Compound	Space group	Theory	Remark	B0 [GPa]
Al3PAsSb	No. 21	DFT-PBEsol	-	69
Mg2Cd2BeSe5	No. 44	DFT-PBEsol	-	53
NaAuSnSe2	No. 13	DFT-PBEsol	-	27
CsAlBiH	No. 156	PET-MAD-S 1.6 (machine-learned potential)	-	25
Ca2Rh3Al	No. 166	DFT-PBEsol	-	118
Zn4CdS5	No. 119	DFT-PBEsol	-	75
NaRhGa	P4/nmm	DFT (r2SCAN)	-	39
ZnPSe	No. 31	MACE-MPA-0 (machine-learned potential)	-	48
MoSn2	I4/mcm	DFT-PBEsol	-	131
RhGaS	Pmn21	hybrid DFT (HSE06)	-	124
RbAgF2	R-3m	DFT-PBEsol	-	18
RbScS2O8	No. 164	DFT (LDA)	-	39
TiGe3O8	No. 21	DFT (r2SCAN)	-	197
VNb2	No. 164	DFT-PBEsol	-	182
Mg2Sn2P3Sb	No. 5	DFT-PBEsol	-	53
TiGeAs	No. 107	PET-OMat-S (machine-learned potential)	-	103
Sc2ZnSiO6	No. 146	DFT-PBEsol	-	117
Sr2CdB2O6	No. 12	HISS	-	107
LaBi4AgS8	No. 160	PET-OMat-S (machine-learned potential)	-	44
SrCaIr4Ge4	No. 65	DFT-PBEsol	-	123
PbSi3O8	No. 10	DFT-PBEsol	-	233
CsK2Br3	No. 164	N12	-	12
La4Al3Ga	No. 8	MACE-MPA-0 (machine-learned potential)	doubtful: the cell is unstable against strain in DFT	37
Ag3VTe4	No. 215	HISS	-	18
HfZr3Pd2	No. 99	DFT-PBEsol	-	139
Nb3TiC2Sn2	P3m1	DFT-PBEsol	-	156
Li3Rh6SiGe2	No. 71	PET-MAD-S 1.6 (machine-learned potential)	-	171
HfZrSnC	No. 164	DFT-PBEsol	-	144
CsK2Au3Bi2	No. 166	SevenNet-l3i5 (machine-learned potential)	-	12
HfTiGe	No. 46	PET-OMat-S (machine-learned potential)	-	130
InAlGaAs2P	No. 8	PET-OMAD-S (machine-learned potential)	-	65
TaNi5	Cmmm	EAM (force field)	-	204